Simulation summary

DD-r2SCAN predicts that C on O's site in monoclinic ZrO2 (space group P21/c) (on the O site with 3 Zr neighbours at a mean 2.09 Å, net spin 0 μB at charge +6 and 1 μB at charge +5) (remark: it has rearranged away from the named sites; one charge is never the lowest (negative U); an unsure charge correction; the host also self-traps holes; such values missed their lab check) has an emission width at 0 K (hole capture at charge +5) of 0.80 eV.

RPBE-D3//r2SCAN+rVV10 predicts that SiH(NMe2)3 adsorbed on Si0.5Ge0.5(100)-(2×1), with one Cl on each dimer atom (molecularly adsorbed at 0.82 per nm²) (remark: not checked against measurements; the gap nearly closes, so it's sensitive to the cell and method; one random arrangement of the alloy) has an adsorption energy (negative if bound) of -0.47 eV.

r2SCAN ΔSCF on r2SCAN+rVV10 geometries predicts that a C atom (bonded to 3 H and C; C-C 1.52 Å) of intact adsorbed Hf(OEt)4 on clean Mo(110) (adsorption density 0.65 nm⁻²) (remark: its lab check passed, but had no case like this; a charge-transfer final state, so the main line may lie higher) has a core-level C 1s binding energy (from the Fermi level, calibrated to one measured line) of 284.87 eV.

rev-vdW-DF2 predicts that AlS/HfS2 bilayer with AlS in the GaSe structure on top, antiparallel, AbC AccA stacking (stacking listed bottom to top, anions in uppercase, layers strained to a common in-plane lattice constant) (remark: not checked against measurements) has a valence band maximum relative to the vacuum above of -6.298 eV and a conduction band minimum relative to the vacuum above of -5.342 eV.

HSE06 predicts that a Ge monovacancy near the interface between SiO2 and Ge(001) (depth 4.9 Å in Ge (interface 1), site coordinated by 4 Ge) (remark: one site in one model) has a net spin moment (charge state -1) of 1 μB, a shortest distance across the vacancy, Ge-Ge (charge state -1) of 3.05 Å and a largest Hirshfeld spin of one atom, on Ge (charge state -1) of 0.34 μB.

transition-state theory on ωB97M(2)//PBE0-D3(BJ) gives the gas-phase reaction Fe(Me-amd)3 + H2O → Fe(OH)(Me-amd)2 + HMe-amd (Me-amd: N,N'-dimethylacetamidinato) (remark: not checked against measurements; the saddle lies below the separated products; a ground state's spin is unsure; the barrier from the reactants' complex may be much higher) a log10 of the rate per molecule in s⁻¹ under 100 Pa of the co-reactant (200 °C) of 0.7, a log10 of the rate per molecule in s⁻¹ under 100 Pa of the co-reactant (300 °C) of 0.9 and a log10 of the rate per molecule in s⁻¹ under 100 Pa of the co-reactant (400 °C) of 1.0.

B3LYP-D4/C-PCM gives the aqueous cleavage of the Si-O bond of Si(OH)3-OCH3 (a cluster model of deposited SiO2) by water (helped by H3PO4) (associative attack at 1 molar etchant, with 3 more water molecules included explicitly) (remark: this method missed its lab check) a Gibbs energy rise at 25 °C (between the two points that set ωB97M-V's barrier) of 64.6 kJ/mol.

r2SCAN on r2SCAN+rVV10 geometries gives fluorine substituting for oxygen at the 180-degree domain wall on (100) in tetragonal BaTiO3 (pseudomorphic to SrTiO3, q = +1, defect coordinates (0.5, 0.5, 0) referred to the non-polar parent structure, defect coverage of one per 65 Å² of wall) (remark: not checked against measurements; the defect partly reverses its neighbours; uncorrected for its images' field, which can attract the wall) a binding energy to the wall (positive if they attract) of 0.031 eV and a size of its energy difference between the two domains of 0.000 eV.

rev-vdW-DF2 gives an ordered monolayer of the phosphonic acid C2H7O3P (R-PO(OH)2 → RPO3H* + H*, R = ethyl, H* on a surface anion) on bare (10-10) surface of GaN (4.06 molecules per square nanometre, with 2 in the computational cell) (remark: not checked against measurements; protons moved, so the layer isn't quite the equation's product) a reaction energy per molecule (from the uncoated surface and the gas, negative if favourable) of -4.41 eV and a reaction energy per area (from the uncoated surface and the gas, negative if favourable) of -17.9 eV/nm².

HSE06-D3(BJ)//r2SCAN+rVV10 predicts that the etch step (*N)2(*NH)SiH + H2O(g) → (*N)2(*NH)Si(OH) + H2(g) (H2O replacing H) on β-Si3N4(0001) with 6.0 Si-H and 6.0 NH per nm² (1.50 nm² cell) has a lowest unoccupied level of the slab (after the step, with any gaseous product gone, relative to vacuum) of -0.78 eV.

BEEF-vdW + harmonic transition-state theory on rescaled rev-vdW-DF2 geometries and vibrations gives outward diffusion of O at the stepped Rh(211) surface (the most weakly bound atom of an adsorbed layer of 5.6 O atoms/nm² (4 per cell), with the others left on the surface, from its most stable site 2.15 to 4.3 Å deep to that up to 2.15 Å deep) (remark: not checked against measurements) a log10 of the rate constant in s⁻¹ (200 °C) of 2.7, a log10 of the rate constant in s⁻¹ (300 °C) of 4.6 and a log10 of the rate constant in s⁻¹ (400 °C) of 5.8.

B3LYP-D4/C-PCM predicts that the first intermediate in the aqueous cleavage of the Si-Ge bond of Si(OH)-Ge at a corner of a ten-atom cage cut from silicon and capped with H, as on a (111) face, with Si elsewhere (a cluster model of SiGe) by F⁻ (3 further explicit waters, etchant at 1 mol/L, associative path; at this point: adduct) has a Si-Ge distance (bond to the leaving group) of 2.977 Å, a Si-F distance (new bond) of 1.700 Å and an angle between the new bond and the bond to the leaving group of 177 degrees.